the surface dissociation step CH<sub>3</sub>N(C)CH<sub>2</sub>CH<sub>2</sub>N(CH<sub>2</sub>)CH<sub>3</sub>* + * → CH<sub>3</sub>N(C)CH<sub>2</sub>CH<sub>2</sub>N(CH)CH<sub>3</sub>* + H* on Al/Co-terminated CoAl(110) was studied in harmonic transition-state theory on optB88-vdW//rev-vdW-DF2 (remark: the same calculation in rev-vdW-DF2 missed its lab check on barriers), where its log10 k<sub>fwd</sub> (s⁻¹) at 200 °C equals 11.3, its log10 k<sub>fwd</sub> (s⁻¹) at 300 °C equals 11.7, its log10 k<sub>fwd</sub> (s⁻¹) at 400 °C equals 11.9 and its log10 k<sub>b</sub> (s⁻¹ per site, unit coverages) at 300 °C equals 7.2.
An N atom (in C3H2CoNO4; bonded to H, O and Co, and to Ru of the surface) of reacted Co(CO)3(NO) (turned into C3HCoNO4 (with H from the slab, on H and Ru)) on Ru(0001), with a full layer of H in fcc hollows (coverage 0.99 per nm²) was studied in PBEsol ΔSCF on r²SCAN+rVV10 geometries (remark: its lab check passed, but had no case like this; other products may be lower), where its N 1s core-level binding energy relative to E<sub>F</sub> (calibrated against one experimental peak) equals 399.50 eV.
Within ωB97M-V/C-PCM//B3LYP-D4 with no outer waters, the reaction [Fe(NH<sub>3</sub>)(H<sub>2</sub>O)<sub>5</sub>]²⁺ + NH<sub>3</sub> ⇌ [Fe(NH<sub>3</sub>)<sub>2</sub>(H<sub>2</sub>O)<sub>4</sub>]²⁺ + H<sub>2</sub>O in aqueous solution (remark: the same calculation in ωB97M-V/SMD missed its lab check) is found to have a log10 of the stability constant at 25 °C of 3.3.
Within LC-ωPBE-D3(BJ)/SMD//B3LYP-D4, the scission of the Si-N bond of Si(NH₂)₃-NHSi(OH)₃ (a Si3N4 model cluster) by HF₂⁻ in aqueous solution (1 M etchant, 3 more waters treated explicitly, associative channel) (remark: this method missed its lab check; the change with temperature is unreliable; probably overstates the barrier, as another protonated group would leave first; ωB97M-V's Si-N barriers are far below those from measured etch rates) is found to have a log10 of the pseudo-first-order Eyring rate constant per bond in s⁻¹ at 80 °C and 1 mol/L etchant of 5.7.
Within B2GP-PLYP-D3(BJ)//ωB97X-D3(BJ), fragmentation of a free MnBr molecule into Mn⁺ + Br⁻ by inelastic electron scattering (remark: not checked against measurements) is found to have a thermochemical threshold E<sub>th</sub>(0 K) of 6.98 eV.
Within r²SCAN+rVV10, AlMe2Cl adsorbed on bare rutile TiO2(110) (intact molecule, surface coverage 0.87 nm^-2) (remark: not checked against measurements; depends on the slab's thickness; counts from the monomer, though the vapour can be largely dimers) is found to have an E<sub>ads</sub> (negative for stable adsorption) of -2.10 eV.
the gas-phase dissociation nPrOH → CH3CH2CH2O + H (parent molecule: 1-propanol) was studied in ωB97M-V//ωB97X-D3(BJ) (remark: not checked against measurements), where its BDE at 0 K equals 4.33 eV.
the breaking of the silicon-hydrogen bond in Si(GeH<sub>3</sub>)<sub>2</sub>(OH)-H (a molecular model of SiGe) by the F⁻ ion in water (microsolvated by 3 extra waters, 1 mol/L etchant, associative route) was studied in r²SCAN-D4/SMD//B3LYP-D4 (remark: this method missed its lab check; the change with temperature is unreliable; rough, as its top isn't a saddle), where its log10 of the pseudo-first-order Eyring rate constant per bond in s⁻¹ at 80 °C and 1 mol/L etchant equals -0.5.
w-Al<sub>0.75</sub>Sc<sub>0.25</sub>N:Y with Y at 8.33% of cation sites ((0001) layer biaxially strained by -2%, one quasi-random Al<sub>32</sub>Sc<sub>12</sub>Y<sub>4</sub>N<sub>48</sub> structure, one polar domain) was studied in LDA (remark: the same calculation in r2SCAN+rVV10 missed its lab check), where its d<sub>33</sub>,f along the film normal equals 8.38 pm/V.
the gas-phase reaction HfF(OMe)3 → HfF(OMe)2 + OMe was studied in a collision-limit estimate on PBE0-D3(BJ) (remark: not checked against measurements), where its log10 of the upper limit to the high-pressure-limit rate constant (s⁻¹) at 200 °C equals -31.6, its log10 of the upper limit to the high-pressure-limit rate constant (s⁻¹) at 300 °C equals -22.5 and its log10 of the upper limit to the high-pressure-limit rate constant (s⁻¹) at 400 °C equals -16.1.
gaseous Ir(NMe2)⁻ (doublet, anion of: (dimethylamido)iridium) was studied in PBE0-D3(BJ)//ωB97X-D3(BJ), where its ΔE<sub>elec</sub> (quartet − doublet) equals 0.20 eV.
Within ωB97M-V/SMD//B3LYP-D4, the third transition state in the aqueous cleavage of the Si-H bond of SiH2(GeH3)-H (a cluster model of SiGe) by OH⁻ (3 further explicit waters, etchant at 1 mol/L, associative path; at this point: H transfer) is found to have an IAO charge on the central Si atom of 0.91 e and an IAO atomic charge on the departing H atom of -0.41 e.
gaseous TaS (name: tantalum monosulfide) was studied in ωB97M-V without VV10//ωB97X-D3(BJ) (remark: not checked against measurements; a ground state's spin is unsure), where its electronic contribution to the mean static polarizability equals 13.9 Å^3.
Within HSE06-D3(BJ)//r²SCAN+rVV10, the etch step (*Ge)2(*GeH)GeH + HF(g) + HF(g) → (*Ge)2(*GeH)GeF + HF(g) + H2(g) (HF replacing H, with a second HF as the proton's relay) on Ge(100)-2×1 with the dangling bond of every dimer atom saturated by one H (A<sub>cell</sub> = 1.28 nm²) (remark: not checked against measurements) is found to have an energy change on co-adsorbing the two unreacted molecules (negative means bound) of -0.51 eV, a ΔE<sub>rxn</sub> with reactants and products at infinite separation of -0.21 eV, an energy change on forming the adsorbed products from the separated reactants of -0.78 eV and a product desorption energy (total for both gas molecules) of 0.56 eV.
Within r²SCAN + SOC, B2 ruthenium monosilicide (r²SCAN geometry) is found to have a ρ₀ × λ, isotropic constant electron mean free path of 18.2 ×10⁻¹⁶ Ω m².
A Cl atom (in Cl4Si2; bonded to Si, and to Ni of the surface) of reacted Si2Cl6 (split into Cl4Si2 (on Ni and Si) and 2 × Cl (on Si)) on pristine NiSi(010) in the Pnma setting with b as the smallest lattice parameter (surface coverage 0.89 nm⁻²) was studied in r²SCAN on r²SCAN+rVV10 geometries (remark: the thin slab distorts; the surface is metastable, as it has a lower form; other products may be lower), where its Bader charge on Cl in the ground state equals -0.71 e, its Cl Bader charge (core-hole state, incl. hole charge) equals -0.08 e and its extra electrons in the adsorbate's Bader volumes with the core hole relative to the ground state (overestimate of charge transfer) equals 0.77.
Within optB88-vdW//rev-vdW-DF2, the elementary step *C<sub>6</sub>H<sub>6</sub> → *cyclo[CCHCHCHCHCH] + *H on the Co(0001) facet (remark: not checked against measurements) is found to have an energy change of the surface reaction, each species adsorbed on its own of 0.61 eV.
Within transition-state theory on optB88-vdW//r²SCAN+rVV10, the reaction O-H* + AlCl3 → O-AlCl2* + HCl at a full inhibitor layer of (dimethylamino)trimethylsilane (bound by SiMe3(NMe2) + H* → SiC3H9* + C2H7N; 2.8 per nm²) on a-SiO<sub>2</sub> with a surface OH coverage of 4.1 per nm² (cell footprint 1.45 nm², gas pressure set to 10 Pa) (remark: not checked against measurements; one patch of a glass that a learned potential made; the slab has a lower form; with estimated vibrations) is found to have a log10 of the rate constant from the adsorbed state in s⁻¹ at 250 °C of 0.9.
The recoil ejection of F from the surface of initially clean W(110) with 3.5 F atoms added per nm² (topmost F, bonded to 2 W atoms of the slab, initial velocity along the outward normal, 0.85 nm² supercell, T = 0 K) was studied in r²SCAN molecular dynamics (remark: not checked against measurements), where its estimated kinetic energy remaining in the outward motion of F once free of the surface, given a recoil of 5.498 eV equals 0.18 eV and its estimated kinetic energy remaining in the outward motion of F once free of the surface, given a recoil of 7.66 eV equals 2.35 eV.
Within B2GP-PLYP-D3(BJ)//ωB97X-D3(BJ), the gas-phase dissociative electron attachment e⁻ + Rh(SiH3) → Rh⁻ + SiH3 (remark: not checked against measurements; an atom's spin-orbit lowering may be too small) is found to have a thermochemical threshold E<sub>th</sub>(0 K) of 1.86 eV.
Within RPA+rSE@PBEsol//r²SCAN+rVV10, AlMe2Cl adsorbed on GaN(0001), with NH2 on three in four of the top Ga atoms and NH3 on the rest (intact molecule, surface coverage 0.95 nm^-2) (remark: not checked against measurements; the slab has an unscreened polarization field; counts from the monomer, though the vapour can be largely dimers) is found to have an E<sub>ads</sub> (negative for stable adsorption) of -1.27 eV.
Within transition-state theory on r²SCAN+rVV10, the reaction C6H11O* + H2 → C6H12O + H* at a full inhibitor layer of 3-hexyne (bound by hexyne + H* → C6H11*; 2.8 per nm²) on Cu2O(100) with 5.6 bridging OH per nm² (a model of copper's native oxide) (1.43 nm² cell, gas at 10 Pa) (remark: this method missed its lab check on layers' densities and losses; an unconfirmed saddle; with estimated vibrations) is found to have a base-10 logarithm of the per-site net rate in s⁻¹ at 150 °C, assuming no competing reactions of -8.3, a base-10 logarithm of the per-site net rate in s⁻¹ at 250 °C, assuming no competing reactions of -6.1, a base-10 logarithm of the per-site net rate in s⁻¹ at 350 °C, assuming no competing reactions of -4.6 and a base-10 logarithm of the per-site net rate in s⁻¹ at 450 °C, assuming no competing reactions of -3.5.
Within B3LYP-D4/C-PCM with no outer waters, [Ni(CH<sub>5</sub>N)(H<sub>2</sub>O)<sub>5</sub>]²⁺(aq) (octahedral, triplet, ligand bound by 1 amine N; ligand, in any protonation state: methylamine) is found to have a highest normal-mode frequency (harmonic) of 3830 cm-1.
SiH2Cl2 adsorbed on bare amorphous InGaZnO4 (coverage 0.86 per nm², reacted: split into SiH2Cl (on O and Zn) and Cl (on Ga), 1 Si-Cl bond opened) was studied in rev-vdW-DF2//r²SCAN+rVV10 (remark: not checked against measurements; one small patch, and a learned potential made the glass; other products may be lower), where its reactive adsorption energy E<sub>ads</sub> vs. gas-phase adsorbate (more negative = stronger binding) equals -2.51 eV.
Within scalar-relativistic ωB97M-V, an isolated pair of neutral Pt and Au atoms (lowest electronic state found, classical scattering by the repulsive part of the potential, by centre-of-mass energy) (remark: not checked against measurements) is found to have a transport cross section at 100 eV of 5.79 Å², a transport cross section at 300 eV of 3.87 Å², a transport cross section at 1000 eV of 2.31 Å² and a transport cross section at 3000 eV of 1.35 Å².
Within ωB97X-D3(BJ), gaseous BMe(OH)⁻ (singlet, anion of: hydroxo(methyl)boron) is found to have a zero-point energy of 1.416 eV, an ω<sub>min</sub> (harmonic) of 86 cm-1 and a highest harmonic frequency ω<sub>max</sub> of 3955 cm-1.
F replacing O in zircon (ZrSiO<sub>4</sub>) was studied in HSE06 (remark: the host's gap may be too narrow; this method missed its lab check), where its (−/+) defect level above the top of the valence band equals 5.43 eV and its (−/+) defect level below the bottom of the conduction band equals 1.02 eV.
Within r²SCAN+rVV10, an F atom (bonded to Mo, and to Al of the surface; F-Mo 2.08 Å, F-surface Al 1.82 Å; one of 2 alike) of intact adsorbed MoF6 on clean NiAl(110) (surface coverage 1.08 nm⁻²) (remark: partly dissociated, with a bond stretched by over 18%) is found to have a vertical position with respect to the top non-H surface atom prior to adsorption of 2.0 Å.
a vacuum-separated HfO<sub>2</sub> (001) slab containing 6 cation layers and constructed from the monoclinic structure (space group P21/c) (2×1 cell, bare, doped with 2 Y for Hf and 1 O vacancy per 53 Å² cell, dopants in the second cation layer) was studied in one-shot HSE06 on r²SCAN+rVV10 orbitals and geometries (remark: not checked against measurements; includes a move of the O vacancy to the surface), where its dopant solution energy (bixbyite Y<sub>2</sub>O<sub>3</sub> consumed, monoclinic HfO<sub>2</sub> formed) equals 0.334 eV per Y.
Within r²SCAN, 4H-SiC (P63mc) doped with boron to 3.0×10²¹ cm⁻³ (6.25% of the silicon sites) (uncharged dopants in a regular array, each on a hexagonal site next to 4 carbon atoms, r2SCAN lattice as before doping, 3m symmetry at the dopant, SOC ignored) (remark: the same calculation in HSE06 missed its lab check; another form is close in energy, and other methods may prefer it) is found to have a computed E<sub>g</sub>(doped) − E<sub>g</sub>(undoped), taken between host-like band edges of -0.079 eV.
The etch step (*Ge)2(*GeCl)SiCl + Cl(g) → (*Ge)2SiCl2 + *GeCl• (Cl• breaking the Si-Ge dimer bond, from the Si side; Ge in place of three of the site's Si neighbours) on Si(100) 2×1 with both atoms of every dimer bearing one Cl (1.18 nm² slab cell) was studied in HSE06-D3(BJ)//r²SCAN+rVV10 (remark: not checked against measurements; other bonds change too; without the halogen atom's spin-orbit coupling), where its energy change from the separated reactants to the product equals -1.69 eV.
Within ωB97M-V/SMD//B3LYP-D4 with no outer waters, the triply charged cation [Ru(C<sub>2</sub>H<sub>3</sub>N<sub>3</sub>)(H<sub>2</sub>O)<sub>5</sub>]³⁺ in water (octahedral, doublet, ligand bound by 1 ring N, protonated at ring N; ligand, in any protonation state: 1,2,4-triazole) is found to have a Wiberg bond order between ruthenium and the coordinated ring nitrogen of 0.49, a lowest Ru–OH2 Wiberg bond index of 0.29 and a largest Wiberg index between ruthenium and any aqua ligand of 0.42.